Computed values

the gas-phase formation of HfClF3 and SiH2ClF from HfF4 and SiH2Cl2 via ligand exchange was studied in PW6B95-D3(BJ)//ωB97X-D3(BJ) (remark: not checked against measurements), where its activation enthalpy at 298 K (from separated reactants, singlet path) equals 23.9 kJ/mol.

the gas-phase ligand exchange MoO2F2 + SiH3N(CH3)2 → MoO2(N(CH3)2)F + SiH3F was studied in ωB97M-V//ωB97X-D3(BJ) (remark: not checked against measurements), where its activation enthalpy at 298 K (from separated reactants, singlet path) equals -30.6 kJ/mol.

the gas-phase oxidative addition Ir(hfac)(CO) + NH3 → IrH(hfac)(NH2)(CO) (hfac: hexafluoroacetylacetonate) was studied in ωB97M-V//ωB97X-D3(BJ) (remark: this method missed its lab check on activation energies), where its activation enthalpy at 298 K (from separated reactants, singlet path) equals -71.2 kJ/mol.

Within CCSD(T)//ωB97X-D3(BJ), the gas-phase protolysis SiHCl3 + CH3CH(CH3)OH → SiHCl2OCH(CH3)2 + HCl (remark: the same calculation in ωB97M-V missed its lab check on activation energies) is found to have an activation enthalpy at 298 K (from separated reactants, singlet path) of 44.2 kJ/mol.

Within r²SCAN-D4//PBE0-D3(BJ), the gas-phase reaction GeCl3(NEtMe) → GeHCl3 + MeN=CHMe (remark: not checked against measurements) is found to have an activation enthalpy at 298 K (one step) of 250.8 kJ/mol.

Within rev-vdW-DF2//PBE0-D3(BJ), the gas-phase reaction Al(CH3)2F → Al(CH2)F + CH4 (remark: the same calculation in ωB97M-V missed its lab check on main-group barriers) is found to have an activation enthalpy at 298 K (one step) of 305.0 kJ/mol.

Within CCSD(T)//PBE0-D3(BJ), the gas-phase reaction Ta(nBu)Cl4 → TaHCl4 + C4H8 (C4H8: 1-butene) (remark: not checked against measurements; the saddle lies below the separated products) is found to have an activation enthalpy at 298 K (one step) of 87.1 kJ/mol.

Within ωB97M(2)//PBE0-D3(BJ), the gas-phase reaction Rh(hfac)(chd) + H2 → RhH(chd) + Hhfac (chd: 1,3-cyclohexadiene, hfac: hexafluoroacetylacetonato) (remark: not checked against measurements; the saddle lies below the separated products; oxidative addition wasn't searched) is found to have an activation enthalpy at 298 K (one step, from separated reactants) of 111.7 kJ/mol.

the gas-phase reaction RuF3 + H2 → RuHF2 + HF was studied in PBE0-D3(BJ) (remark: not checked against measurements; oxidative addition wasn't searched), where its activation enthalpy at 298 K (one step, from separated reactants) equals 31.7 kJ/mol and its activation entropy at 298 K and 1 bar (one step, from separated reactants) equals -117 J/(mol K).

Within PBE0-D3(BJ)//ωB97X-D3(BJ), the gas-phase formation of W(SiH3)Cl4 and SiH3Cl from WCl5 and Si2H6 by silylation (remark: not checked against measurements; strong spin-orbit coupling is left out) is found to have an activation enthalpy at 298 K (from separated reactants, doublet path) of 93.1 kJ/mol.

the gas-phase reaction HfCp2Cl2 + cyclo[CH2SiH2CH2SiH2] → Hf(CH2SiH2CH2SiH2Cl)Cp2Cl (second reactant: a molecular model of a carbosilane ring of two Si; surface modeled: a low-k organosilicate) was studied in PW6B95-D3(BJ)//ωB97X-D3(BJ) (remark: not checked against measurements; another of the model's groups binds in the highest saddle, which may lie too low), where its activation enthalpy at 298 K (from separated reactants, singlet path) equals 142.3 kJ/mol.

Within PBE0-D3(BJ), the gas-phase reaction Al(OMe)3 + NH3 → Al(NH2)(OMe)2 + MeOH (remark: not checked against measurements; the saddle lies below the separated products; the reactants first form a complex; the barrier from the reactants' complex may be much higher) is found to have an activation enthalpy at 298 K (one step, from separated reactants) of -41.2 kJ/mol and an activation entropy at 298 K and 1 bar (one step, from separated reactants) of -142 J/(mol K).

the gas-phase reaction Ag(NEtMe) → AgH + MeN=CHMe was studied in ωB97M-V//PBE0-D3(BJ) (remark: not checked against measurements), where its activation enthalpy at 298 K (one step) equals 136.5 kJ/mol, its Gibbs energy of activation at 298 K and 1 bar (one step) equals 136 kJ/mol, its Gibbs energy of activation at 500 K and 1 bar (one step) equals 136 kJ/mol and its Gibbs energy of activation at 700 K and 1 bar (one step) equals 136 kJ/mol.

Within PBE0-D3(BJ)//ωB97X-D3(BJ) (ωB97X-V for some structures), the oxidative addition Ru(C6H6)(g) + HI(g) → RuH(C6H6)I(g) (remark: the same calculation in ωB97M-V missed its lab check on activation energies) is found to have an activation enthalpy at 298 K (from separated reactants, triplet path) of -68.7 kJ/mol.

the gas-phase reaction CH3CH2SH + SiH(NH2)3 → H2 + Si(NH2)3(SCH2CH3) (second reactant: a molecular model of a hydride on nitride; surface modeled: silicon nitride) was studied in PBE0-D3(BJ)//ωB97X-D3(BJ) (remark: not checked against measurements), where its activation enthalpy at 298 K (from separated reactants, singlet path) equals 132.6 kJ/mol.

the gas-phase reaction Sn(OiPr)4 → Sn(OH)(OiPr)3 + propene was studied in PBE0-D3(BJ) (remark: not checked against measurements), where its activation enthalpy at 298 K (one step) equals 238.9 kJ/mol and its activation entropy at 298 K and 1 bar (one step) equals 22 J/(mol K).

Within ωB97M(2)//PBE0-D3(BJ), the gas-phase reaction Al(N(CH3)2)2(CH3O) → AlH(N(CH3)2)2 + HCHO (remark: the same calculation in ωB97M-V missed its lab check on main-group barriers) is found to have an activation enthalpy at 298 K (one step) of 207.6 kJ/mol.

Within ωB97M(2)//PBE0-D3(BJ), the gas-phase reaction InEt2(hmds) + H2O → InEt2(OH) + SiMe3(NHSiMe3) (hmds: bis(trimethylsilyl)amido) (remark: not checked against measurements; the saddle lies below the separated products; the reactants first form a complex; the barrier from the reactants' complex may be much higher) is found to have an activation enthalpy at 298 K (one step, from separated reactants) of -22.8 kJ/mol.

Within PW6B95-D3(BJ)//ωB97X-D3(BJ), the gas-phase oxidative-addition reaction [Ir(acac)(CO)2] + HCl → [IrH(acac)Cl(CO)2] (acac: acetylacetonate) (remark: the same calculation in ωB97M-V missed its lab check on activation energies) is found to have an activation enthalpy at 298 K (from separated reactants, singlet path) of 80.9 kJ/mol.

Within r²SCAN-D4//PBE0-D3(BJ), the gas-phase reaction BH2F → BH + HF (remark: not checked against measurements; the saddle lies below the separated products) is found to have an activation enthalpy at 298 K (one step) of 477.0 kJ/mol.

Within CCSD(T)//PBE0-D3(BJ), the gas-phase reaction SiMe(OMe)3 + HF → SiMeF(OMe)2 + MeOH (remark: not checked against measurements; the barrier from the reactants' complex may be much higher) is found to have an activation enthalpy at 298 K (one step, from separated reactants) of 58.7 kJ/mol.

Within RPBE//PBE0-D3(BJ), the gas-phase reaction Al(iPr-amd)(C2H5)2 → AlH(iPr-amd)(C2H5) + C2H4 (iPr-amd: N,N'-diisopropylacetamidinate) (remark: the same calculation in ωB97M-V missed its lab check on main-group barriers) is found to have an activation enthalpy at 298 K (one step) of 198.3 kJ/mol.

Within ωB97M-V//ωB97X-D3(BJ), the gas-phase formation of Rh(C2H5)(PF3)2 and Zn(C2H5)Cl from RhCl(PF3)2 and Zn(C2H5)2 via ligand exchange (remark: not checked against measurements) is found to have an activation enthalpy at 298 K (from separated reactants, singlet path) of -73.3 kJ/mol.

Within r²SCAN-D4//ωB97X-D3(BJ), the gas-phase protolysis IrCp(CO)2 + N2H4 → Ir(NH2NH)(CO)2 + CpH (remark: the same calculation in ωB97M-V missed its lab check on activation energies) is found to have an activation enthalpy at 298 K (from separated reactants, singlet path) of 76.0 kJ/mol.

the gas-phase abstraction HfF4 + CH3 → HfF3 + CH3F was studied in r²SCAN-D4//ωB97X-D3(BJ) (remark: the same calculation in ωB97M-V missed its lab check on activation energies; the saddle lies below the separated products; strong spin-orbit coupling is left out), where its activation enthalpy at 298 K (from separated reactants, doublet path) equals 190.5 kJ/mol.

the gas-phase oxygen atom transfer (OAT) reaction of MoO2Br2 with CO forming MoOBr2 and CO2 was studied in r²SCAN-D4//ωB97X-D3(BJ) (remark: the same calculation in ωB97M-V missed its lab check on activation energies), where its activation enthalpy at 298 K (from separated reactants, triplet path) equals 231.2 kJ/mol.

Within PBE0-D3(BJ)//ωB97X-D3(BJ), the gas-phase oxidative-addition reaction [Ir(acac)(CO)] + CH3CH2I → [Ir(C2H5)(acac)I(CO)] (acac: acetylacetonate) (remark: the same calculation in ωB97M-V missed its lab check on activation energies; backside and radical paths weren't searched) is found to have an activation enthalpy at 298 K (from separated reactants, singlet path) of -63.9 kJ/mol.

the gas-phase reaction WBr6 + H2 → WHBr5 + HBr was studied in ωB97M(2)//ωB97M-V (remark: not checked against measurements), where its activation enthalpy at 298 K (one step, from separated reactants) equals 89.5 kJ/mol.

the insertion channel of the gas-phase SiHCl + SiH(CH3)3 reaction leading to CH3Si(CH3)2SiH2Cl was studied in CCSD(T)//ωB97X-D3(BJ) (remark: the same calculation in ωB97M-V missed its lab check on activation energies), where its activation enthalpy at 298 K (from separated reactants, singlet path) equals -10.4 kJ/mol.

Within ωB97M-V//PBE0-D3(BJ), the gas-phase reaction Ge(NEtMe)4 + HF → GeF(NEtMe)3 + HNEtMe (remark: not checked against measurements; the reactants first form a complex; the barrier from the reactants' complex may be much higher) is found to have an activation enthalpy at 298 K (one step, from separated reactants) of -0.8 kJ/mol, a Gibbs energy of activation at 298 K and 1 bar (one step, from separated reactants) of 42 kJ/mol, a Gibbs energy of activation at 500 K and 1 bar (one step, from separated reactants) of 72 kJ/mol and a Gibbs energy of activation at 700 K and 1 bar (one step, from separated reactants) of 102 kJ/mol.

the gas-phase reaction AlH2(CH3CH(CH3)O) → AlH3 + CH3C(CH3)O was studied in optB88-vdW//PBE0-D3(BJ) (remark: the same calculation in ωB97M-V missed its lab check on main-group barriers; the saddle lies below the separated products), where its activation enthalpy at 298 K (one step) equals 113.0 kJ/mol.

the gas-phase reaction Hf(NMe2)3(NEtMe) → Hf(NHMe)(NMe2)3 + C2H4 was studied in PBE0-D3(BJ) (remark: not checked against measurements), where its activation enthalpy at 298 K (one step) equals 270.6 kJ/mol and its activation entropy at 298 K and 1 bar (one step) equals -1 J/(mol K).